Relaxed structures from a DFT study of SiHMe3 adsorbed on bare Cu2O(111)

They can include metastable forms and reference structures, such as a clean host or a free molecule. Learned potentials proposed many of the starting structures, and made any amorphous part.

A slab (3 C, 64 Cu, 10 H, 32 O and 1 Si atoms), relaxed in r2SCAN+rVV10 with the first 48 atoms held:
110
Lattice="11.9648 0 0 -5.9824 10.3618 0 0 0 30" pbc="T T F"
O 3.5 1.739 5
O 9.482 1.739 5
O 0.509 6.92 5
O 6.491 6.92 5
Cu -1.04 2.603 5.627
Cu 4.942 2.603 5.627
Cu -4.031 7.784 5.627
Cu 1.951 7.784 5.627
Cu 3.378 0.077 5.687
Cu 9.361 0.077 5.687
Cu 2.124 2.662 5.716
Cu 8.107 2.662 5.716
Cu 0.387 5.258 5.687
Cu 6.369 5.258 5.687
Cu -0.867 7.843 5.716
Cu 5.116 7.843 5.716
O 0.505 3.472 6.111
O 6.487 3.472 6.111
O -2.486 8.653 6.111
O 3.496 8.653 6.111
Cu -2.011 4.684 6.224
Cu 3.971 4.684 6.224
Cu -5.002 9.865 6.224
Cu 0.98 9.865 6.224
O -0.15 0.395 7.472
O 5.833 0.395 7.472
O -3.141 5.576 7.472
O 2.841 5.576 7.472
Cu 0.05 3.676 7.914
Cu 6.032 3.676 7.914
Cu -2.941 8.857 7.914
Cu 3.041 8.857 7.914
Cu 1.334 1.229 8.211
Cu 4.325 1.218 8.158
Cu 7.316 1.229 8.211
Cu 10.307 1.218 8.158
Cu -1.658 6.41 8.211
Cu 1.334 6.399 8.158
Cu 4.325 6.41 8.211
Cu 7.316 6.399 8.158
Cu 2.772 3.872 8.253
Cu 8.754 3.872 8.253
Cu -0.219 9.053 8.253
Cu 5.763 9.053 8.253
O 2.842 2.11 8.836
O 8.824 2.11 8.836
O -0.149 7.291 8.836
O 5.833 7.291 8.836
O 5.702 3.898 9.733
O -3.233 8.926 9.748
O 2.663 9.082 9.721
O -0.167 3.717 9.753
Cu 1.283 4.737 10.306
Cu 7.296 4.667 10.309
Cu -1.751 9.92 10.279
Cu -0.183 1.991 10.42
Cu -1.654 4.552 10.444
Cu 4.226 4.801 10.389
Cu -3.158 7.19 10.392
Cu 2.685 7.379 10.442
Cu -4.728 9.761 10.444
Cu 4.205 9.857 10.402
Cu 1.198 9.993 10.393
Cu 5.687 2.194 10.456
Cu 2.802 1.84 10.663
Cu 8.657 2.149 10.661
Cu -0.218 7.023 10.665
Cu 5.623 7.287 10.664
O -3.13 5.457 11.043
O 11.726 0.269 11.085
O 5.679 0.464 11.076
O 2.731 5.654 11.071
O 2.858 1.47 12.49
O 8.507 2.209 12.499
Cu 2.464 4.43 12.485
O -0.223 6.668 12.499
O 5.399 7.318 12.504
Cu -0.633 9.573 12.457
Cu 7.792 5.505 12.617
Cu 8.498 0.38 12.793
Cu 3.859 8.293 12.805
Cu 11.103 0.216 12.89
Cu 4.161 2.724 12.879
Cu 10.247 2.699 12.853
Cu 6.954 3.147 12.865
Cu -0.048 4.872 12.903
Cu 5.405 5.519 12.939
Cu 7.122 7.842 12.91
Cu 1.091 7.918 12.856
Cu -3.088 10.029 12.89
Cu 1.331 2.383 12.968
Cu -1.781 7.542 12.976
O 2.352 9.06 13.443
O 5.42 3.825 13.547
O -0.143 3.199 13.589
O -3.259 8.369 13.592
H -5.947 10.347 14.156
H 8.989 0.144 15.486
H 9.727 1.761 15.542
H 4.777 7.977 15.569
Si 5.48 10.349 15.628
H 6.521 8.117 15.849
C 9.788 0.741 15.929
H 0.817 2.026 16.027
C 5.547 8.549 16.095
H 1.839 0.585 16.168
C 0.856 1 16.401
H 9.623 0.785 17.011
H 5.382 8.424 17.168
H 0.749 1.028 17.489

A slab (3 C, 64 Cu, 10 H, 32 O and 1 Si atoms), relaxed in r2SCAN+rVV10 with the first 48 atoms held:
110
Lattice="11.9648 0 0 -5.9824 10.3618 0 0 0 30" pbc="T T F"
O 3.5 1.739 5
O 9.482 1.739 5
O 0.509 6.92 5
O 6.491 6.92 5
Cu -1.04 2.603 5.627
Cu 4.942 2.603 5.627
Cu -4.031 7.784 5.627
Cu 1.951 7.784 5.627
Cu 3.378 0.077 5.687
Cu 9.361 0.077 5.687
Cu 2.124 2.662 5.716
Cu 8.107 2.662 5.716
Cu 0.387 5.258 5.687
Cu 6.369 5.258 5.687
Cu -0.867 7.843 5.716
Cu 5.116 7.843 5.716
O 0.505 3.472 6.111
O 6.487 3.472 6.111
O -2.486 8.653 6.111
O 3.496 8.653 6.111
Cu -2.011 4.684 6.224
Cu 3.971 4.684 6.224
Cu -5.002 9.865 6.224
Cu 0.98 9.865 6.224
O -0.15 0.395 7.472
O 5.833 0.395 7.472
O -3.141 5.576 7.472
O 2.841 5.576 7.472
Cu 0.05 3.676 7.914
Cu 6.032 3.676 7.914
Cu -2.941 8.857 7.914
Cu 3.041 8.857 7.914
Cu 1.334 1.229 8.211
Cu 4.325 1.218 8.158
Cu 7.316 1.229 8.211
Cu 10.307 1.218 8.158
Cu -1.658 6.41 8.211
Cu 1.334 6.399 8.158
Cu 4.325 6.41 8.211
Cu 7.316 6.399 8.158
Cu 2.772 3.872 8.253
Cu 8.754 3.872 8.253
Cu -0.219 9.053 8.253
Cu 5.763 9.053 8.253
O 2.842 2.11 8.836
O 8.824 2.11 8.836
O -0.149 7.291 8.836
O 5.833 7.291 8.836
O -0.208 3.727 9.735
O 5.712 3.929 9.714
O -3.248 8.955 9.745
O 2.662 8.989 9.714
Cu 7.305 4.701 10.284
Cu 1.218 4.755 10.337
Cu 4.22 4.858 10.304
Cu -1.765 9.941 10.298
Cu -0.203 2.003 10.427
Cu 5.702 2.203 10.367
Cu -3.205 7.229 10.424
Cu 2.708 7.288 10.442
Cu 4.164 9.792 10.434
Cu -4.728 9.857 10.395
Cu 1.237 9.951 10.384
Cu -1.671 4.587 10.477
Cu 2.764 1.777 10.728
Cu 8.74 2.104 10.676
Cu -0.299 7.078 10.674
Cu 5.634 7.123 10.667
O 5.721 0.474 10.986
O 11.664 0.258 11.069
O -3.155 5.502 11.076
O 2.697 5.586 11.125
Cu 2.832 3.977 12.107
Cu 2.763 0.092 12.5
O 8.669 2.153 12.528
O -0.42 6.915 12.533
O 5.479 6.919 12.515
Cu -0.685 9.95 12.603
Cu 8.559 0.313 12.714
Cu 4.084 2.112 12.727
Cu 1.457 2.179 12.695
Cu -1.556 2.779 12.728
Cu -0.118 5.069 12.716
Cu 7.807 5.217 12.653
Cu 3.987 8.034 12.658
Cu 7.137 7.73 12.77
Cu 1.015 8.059 12.781
Cu 0.017 0.009 12.857
Cu 6.996 2.875 12.857
Cu 5.409 5.081 12.862
Cu -1.94 7.899 12.922
O 0.097 3.33 13.232
O 2.52 8.949 13.235
O 5.332 3.341 13.382
O -3.454 8.78 13.402
H -4.611 9.528 14.545
O -5.454 10.04 14.643
H 9.761 1.021 15.143
H 3.864 8.439 15.349
H -0.882 2.049 15.713
C 10.499 1.154 15.942
H 5.265 7.569 16.001
C 4.625 8.446 16.136
Si 5.602 10.022 16.079
H 9.947 1.329 16.869
H 4.112 8.337 17.095
H 1.453 0.685 17.38
H -4.429 9.283 17.431
C -5.118 10.131 17.454
H -5.611 10.125 18.428

A slab (64 Cu and 32 O atoms), relaxed in r2SCAN+rVV10 with the first 48 atoms held:
96
Lattice="11.9648 0 0 -5.9824 10.3618 0 0 0 26" pbc="T T F"
O 3.5 1.739 5
O 9.482 1.739 5
O 0.509 6.92 5
O 6.491 6.92 5
Cu -1.04 2.603 5.627
Cu 4.942 2.603 5.627
Cu -4.031 7.784 5.627
Cu 1.951 7.784 5.627
Cu 3.378 0.077 5.687
Cu 9.361 0.077 5.687
Cu 2.124 2.662 5.716
Cu 8.107 2.662 5.716
Cu 0.387 5.258 5.687
Cu 6.369 5.258 5.687
Cu -0.867 7.843 5.716
Cu 5.116 7.843 5.716
O 0.505 3.472 6.111
O 6.487 3.472 6.111
O -2.486 8.653 6.111
O 3.496 8.653 6.111
Cu -2.011 4.684 6.224
Cu 3.971 4.684 6.224
Cu -5.002 9.865 6.224
Cu 0.98 9.865 6.224
O -0.15 0.395 7.472
O 5.833 0.395 7.472
O -3.141 5.576 7.472
O 2.841 5.576 7.472
Cu 0.05 3.676 7.914
Cu 6.032 3.676 7.914
Cu -2.941 8.857 7.914
Cu 3.041 8.857 7.914
Cu 1.334 1.229 8.211
Cu 4.325 1.218 8.158
Cu 7.316 1.229 8.211
Cu 10.307 1.218 8.158
Cu -1.658 6.41 8.211
Cu 1.334 6.399 8.158
Cu 4.325 6.41 8.211
Cu 7.316 6.399 8.158
Cu 2.772 3.872 8.253
Cu 8.754 3.872 8.253
Cu -0.219 9.053 8.253
Cu 5.763 9.053 8.253
O 2.842 2.11 8.836
O 8.824 2.11 8.836
O -0.149 7.291 8.836
O 5.833 7.291 8.836
O -0.267 3.779 9.74
O 5.721 3.788 9.727
O 2.732 8.912 9.737
O -3.222 8.972 9.744
Cu 4.217 4.726 10.27
Cu 7.243 4.718 10.257
Cu -4.721 9.867 10.347
Cu -1.685 9.884 10.274
Cu 4.225 9.867 10.299
Cu -0.231 2.05 10.429
Cu 5.758 2.061 10.403
Cu -1.736 4.692 10.42
Cu 1.222 4.652 10.426
Cu 2.753 7.193 10.45
Cu -3.244 7.25 10.439
Cu 1.259 9.784 10.44
Cu 2.722 1.837 10.67
Cu 8.818 1.85 10.668
Cu 5.749 6.936 10.666
Cu -0.267 7.148 10.664
O 5.782 0.344 11.097
O 11.719 0.311 11.06
O 2.728 5.474 11.133
O 8.712 5.527 11.102
Cu 3.125 4.055 12.338
Cu 5.641 9.197 12.26
Cu 8.376 4.139 12.356
O 5.696 6.248 12.431
O 2.588 1.368 12.485
O 8.882 1.426 12.487
O -0.378 7.017 12.506
Cu -0.918 9.831 12.629
Cu 1.193 2.536 12.797
Cu 10.294 2.569 12.803
Cu -0.318 5.192 12.761
Cu 1.255 7.816 12.807
Cu 3.005 9.975 12.821
Cu 5.71 4.446 12.89
Cu 4.264 7.331 12.872
Cu 4.213 2.056 13.009
Cu 7.268 2.141 12.985
Cu 7.076 7.356 12.955
Cu -1.982 7.724 13.018
Cu -3.423 9.953 12.98
O -0.227 3.496 13.347
O 2.871 8.298 13.456
O 5.727 2.792 13.641
O -3.547 8.298 13.69
